First-principles data

With ωB97M-V//ωB97X-D3(BJ), we obtain for gaseous Te(OiPr)2 (name: diisopropoxotellurium) a Te 5p share of the extra electron's orbital in the relaxed anion of 90 %, a O 2p share of the extra electron's orbital in the relaxed anion of 6 % and a root-mean-square radius of the extra electron's orbital in the relaxed anion of 1.7 Å.